DFT results

gas-phase dissociative ionization e⁻ + CuCp(C2Me2) → CuCp + MeC≡CMe⁺ + 2 e⁻, C2Me2: 2-butyne by ωB97M-V//ωB97X-D3(BJ) (remark: not checked against measurements) → thermochemical threshold at 0 K 10.79 eV
W/1H-WS$_{2}$ free-standing monolayer with a four-S vacancy cluster made of two adjacent empty columns (one W atom) by RPBE on r²SCAN+rVV10 geometries (remark: not checked against measurements; leaving the opening costs more) → through-sheet diffusion barrier from where the atom lands 2.23 eV
amorphous indium gallium zinc oxide with an atomic ratio of In:Ga:Zn = 10:1:1, In atom (bonded to 5 O; 2.26 Å from the defect) at an O vacancy (charge +2; the missing O was bonded to 3 In; nearest metals In at 1.7 Å, In at 2.3 Å, In at 2.4 Å, In at 3.1 Å and In at 3.3 Å) by r²SCAN (remark: such values missed their lab check, which had only other elements; a learned potential made the glass; includes a lasting rearrangement of the glass) → nuclear quadrupole interaction constant C_Q(¹¹⁵In) 235 MHz, EFG asymmetry parameter η 0.48
gaseous TeF3, name: tellurium trifluoride by ωB97X-D3(BJ) → minimum Te–F distance between central atom and ligand 1.859 angstrom, maximum Te–F distance (central atom to ligand) 1.940 angstrom, F-Te-F bond angle (min.) 84 °, largest ∠F–Te–F 167 °
amorphous InGaZnO$_{4}$ cooled from the melt at 270 K/ps, Zn atom (bonded to 4 O; to 5 O without the defect; 2.82 Å from the defect) at interstitial H (charge -1; as a hydroxyl; nearest metals Ga at 2.5 Å, Zn at 2.6 Å, Zn at 2.7 Å, In at 2.7 Å and Zn at 2.8 Å) by LAK on r²SCAN geometries (remark: such values missed their lab check; a learned potential made the glass; it may ionize in a larger cell; metals trap two of the electrons, and in HSE06 such forms are almost never as stable as charge +1; includes a lasting rearrangement of the glass) → nuclear quadrupole coupling constant C_Q of ⁶⁷Zn -24.3 MHz
aqueous [Cu(NH$_{3}$)$_{3}$]⁺ ion, trigonal planar, singlet by B3LYP-D4/C-PCM with no outer waters → maximum harmonic frequency ω$_{max}$ 3566 cm-1
cubic Laves phase Pt$_{2}$Ca, after r2SCAN structural relaxation by HSE06 + Boltzmann transport with a constant mean free path (remark: the same calculation in r2SCAN missed its lab check; the mean Hall coefficient's sign depends on the scattering that is assumed) → ordinary R$_{H}$ at 295 K (low-field limit, negative if electron-like) -0.173 ×10⁻¹⁰ m³/C
*SiH$_{3}$F → *SiH$_{2}$F + *H on C54-TiSi$_{2}$(111) (Si-terminated) by RPBE//rev-vdW-DF2 (remark: DFT didn't follow the whole path; the saddle is mainly another motion than the bond's breaking) → activation energy (E$_{a}$) relative to the adsorbed reactant state 0.27 eV, TS energy vs. gas-phase reactant 0.36 eV
splitting of Co(CO)(NO)* into Co(CO)* and NO* on the CoSi$_{2}$(111) surface with silicon as the outermost layer by harmonic transition-state theory on rev-vdW-DF2 (remark: this method missed its lab check on barriers; the saddle has no imaginary mode on a rigid slab) → log₁₀ of the forward rate constant k$_{f}$ (s⁻¹) at 200 °C 8.0, log₁₀ of the forward rate constant k$_{f}$ (s⁻¹) at 300 °C 8.9, log₁₀ of the forward rate constant k$_{f}$ (s⁻¹) at 400 °C 9.6, log10 of the reverse rate constant in s⁻¹ at 300 °C, per site at unit coverages 7.7
ZrO2 (Pca21), Ce on Zr's site by r²SCAN → shortest Ce–O bond length, q = +2 2.11 angstrom, displacement of Ce from the lattice site in charge state +2 0.16 angstrom, shortest Ce–O bond length, q = -1 2.21 angstrom, displacement of Ce from the lattice site in charge state -1 0.11 angstrom
Sb in place of one Ni atom 0.3 Å below the Ni/Si-terminated NiSi(111) surface, axes b < a < c, Sb relaxes off the site by r²SCAN+rVV10 on rescaled rev-vdW-DF2 geometries (remark: the same calculation in rev-vdW-DF2 missed its lab check on pure metals; reference state: metastable, as a structure with a displaced host atom lies over 1 eV lower) → energy change on moving the impurity to this site from an equivalent site 4.0 Å below the surface -4.11 eV
amorphous Al$_{2}$O$_{3}$ with 7.2×10¹⁴ OH/cm², reaction O-H* + MoCl5 → O-MoCl4* + HCl at a full inhibitor layer of benzotriazole (bound by benzotriazole + OH* → C6H4N3* + H2O; 3.6 per nm²), supercell area of 1.11 nm² by optB88-vdW//r²SCAN+rVV10 (remark: not checked against measurements; a structure isn't fully relaxed; from a constrained structure, not a true saddle; one patch of a glass that a learned potential made; the slab has a lower form) → E$_{TS}$ − E(separated reactants) 3.16 eV, reaction barrier from the adsorbed state 3.90 eV, shift of the transition-state energy by the inhibitor, inhibited less uninhibited surface, each at its best site 4.39 eV
Cu (#225), uniaxial tension along [111] superimposed on a constant hydrostatic pressure of 4 GPa, other stress components relaxed, stress and strain relative to the hydrostatic state by r²SCAN (remark: past the first instability in r2SCAN) → minimum eigenvalue of the acoustic tensor at 12.5% tensile strain -3.2 GPa, minimum eigenvalue of the acoustic tensor at 15% tensile strain -8.7 GPa, minimum eigenvalue of the acoustic tensor at 18.8% tensile strain -15.6 GPa
cyclic surface species [CH$_{2}$CH$_{2}$CH$_{2}$CH$_{2}$CHCH] on the Si termination of Mo$_{5}$Si$_{3}$(110) by detailed balance with unit sticking on rev-vdW-DF2 (remark: this method missed its lab check on binding energies) → log₁₀ of the desorption rate coefficient in s⁻¹ at 200 °C 3.2, log₁₀ of the desorption rate coefficient in s⁻¹ at 300 °C 5.7, log₁₀ of the desorption rate coefficient in s⁻¹ at 400 °C 7.5
amorphous SiO$_{2}$ with 4.1×10¹⁴ OH/cm², reaction O-H* + AlMe3 → O-AlMe2* + CH4 (AlMe3 = trimethylaluminium) at a full inhibitor layer of bis(dimethylamino)dimethylsilane (bound by SiMe2(NMe2)2 + H* → SiC4H12N* + C2H7N; 2.1 per nm²), supercell area of 1.45 nm² by optB88-vdW//r²SCAN+rVV10 (remark: not checked against measurements; one patch of a glass that a learned potential made; the slab has a lower form) → E$_{TS}$ − E(separated reactants) -0.05 eV, reaction barrier from the adsorbed state 1.21 eV, shift of the transition-state energy by the inhibitor, inhibited less uninhibited surface, each at its best site 0.89 eV, ΔE$_{rxn}$ (separated reactants → adsorbed products) -1.73 eV, energy of the separated products relative to the separated reactants -1.79 eV
amorphous In-Zn-O with In:Zn = 1:5, Zn atom (bonded to 4 O at 1.92 to 2.06 Å) (the lower in coupling of 2 such), defect-free, melt-quenched sample 1 by LAK on r²SCAN geometries (remark: such values missed their lab check; a learned potential made the glass) → nuclear quadrupole coupling constant C_Q of ⁶⁷Zn -20.3 MHz